Simulation summary

crystal  space group  case  method  remark  IP [eV]
Cu₂(PO₄)F  C2/c  (001) facet, terminated by half a plane of Cu over OF, 2 O, Cu, O, P, P, O, Cu, 2 O, OF and 2 Cu, from the bulk band edges  DFT-HSE06  -  8.26
BaIn₂As₂  P2/m  (210) facet, terminated by In over 2 In, from the bulk band edges  r²SCAN+rVV10  -  3.53
InNb₃O₉  P2₁  (001) facet, terminated by 2 O over In, O and O, from the bulk band edges  DFT-HSE06  -  8.44
CoFeO(PO₄)  Pnma  (001) facet, terminated by 2 O over Fe, from the bulk band edges  r²SCAN+U  -  6.66
MgSe₂O₅ (magnesium diselenite)  Pbcn  (010) facet, terminated by 2 O over 2 Se and MgO₃, from the bulk band edges  DFT-HSE06  -  7.09
FeGa₂(PO₄)₃  C2  (101̄) facet, terminated by O over O and GaPO₂, from the bulk band edges  r²SCAN+U  -  8.17
Ba₂V₂Te₂O₁₁  P2₁/m  (100) facet, terminated by O (out of VO) over O, V (out of VO) and O, from the bulk band edges  DFT-HSE06  -  8.77
MgZrNi2Bi2  I-42d  (110) surface, ending in MgZrNi2Bi2 over MgZrNi2Bi2, from the bulk band edges  DFT-HSE06  -  3.84
baylissite (K₂Mg(CO₃)₂·4H₂O)  -  (100) facet, terminated by H over O, from the bulk band edges  r²SCAN+rVV10  -  5.80
Sr8Bi4OF2  I4/mmm  (103) surface, ending in SrO over Sr, from the bulk band edges  DFT-HSE06  -  2.34
Tl₂Te₃ (dithallium tritelluride)  C2/c  (100) facet, terminated by Te over Tl, from the bulk band edges  r²SCAN+rVV10  -  4.90
NiMn(SeO₄)₂  P3̄m1  (101̄1) facet, terminated by half a plane of Ni over 2 O, from the bulk band edges  r²SCAN+U  -  8.59
PtSi3P2  P1  (20-3) surface, ending in 0.5 Si (out of PtSi2P) over SiP, from the bulk band edges  DFT-HSE06  -  5.28
RbCd(CO₃)F  P6̄m2  (0001) facet, terminated by CdCO₃ over RbF, from the bulk band edges  DFT-r2SCAN  -  6.30
TiGeO₄  Cmmm  (100) facet, terminated by O over TiGeO₂, from the bulk band edges  DFT-HSE06  -  8.63
Cs4PbO4  P21/c  (100) surface, ending in CsO over Cs, from the bulk band edges  DFT-HSE06  -  4.24
L-Mg₂NF  -  (001) facet, terminated by Mg over NF, from the bulk band edges  DFT-HSE06  -  4.71
Bi₃NbO₇  P1̄  (001) facet, terminated by half a plane of Bi over O, Bi and O, from the bulk band edges  DFT-r2SCAN  -  5.24
Ba₃(PO₄)₂ (tribasic barium phosphate)  R3̄m  (011̄2) facet, terminated by BaO over O, from the bulk band edges  DFT-HSE06  -  6.31
chalcopyrite silver selenogallate  -  (101) facet, terminated by Se over Ga, from the bulk band edges  DFT-r2SCAN  -  5.71
Ag₂Ga₂Te₃S  C2  (110) facet, terminated by Ag over Te, from the bulk band edges  r²SCAN+rVV10  -  5.08
thortveitite-type zinc pyrovanadate  -  (010) facet, terminated by Zn over 2 O, from the bulk band edges  DFT-r2SCAN  -  7.50
AgCuCdGeSe4  I-4  (103) surface, ending in Ag over Se, from the bulk band edges  DFT-HSE06  -  5.64
Sr₆GaN₅  P6₃/mcm  (101̄2) facet, terminated by Sr over N, from the bulk band edges  DFT-HSE06  -  2.60
Cu₂ZrTe₂Se  C2/m  (401̄) facet, terminated by Te over Cu and Te, from the bulk band edges  DFT-r2SCAN  -  4.60
PbFCl-type NdSF  -  (100) facet, terminated by half a plane of NdSF over NdSF, from the bulk band edges  DFT-HSE06  4f levels left out  6.09
K2ZrSi3O9·H2O  P212121  (001) surface, ending in H over H, O, half a plane of O, Si, half a plane of O, KO and KO, from the bulk band edges  DFT-HSE06  -  9.15
NiO₂ (nickel(IV) oxide)  P6₃mc  (0001) facet, terminated by O over Ni, from the bulk band edges  DFT-HSE06  -  9.45
BaNi3V2O8(OH)2  R-3m  (01-15) surface, ending in half a plane of Ni over 2 O and OH, from the bulk band edges  DFT-HSE06  -  6.57
Ti₂Se₉  P1̄  (011̄) facet, terminated by 3 Se over Se, from the bulk band edges  r²SCAN+rVV10  -  5.50
CaMg₂As₂  P3̄m1  (101̄1) facet, terminated by Mg over As, from the bulk band edges  DFT-r2SCAN  -  3.89
Na3Fe(CO3)(PO4)  P21/m  (001) surface, ending in NaO over C and O, from the bulk band edges  DFT-HSE06  -  3.57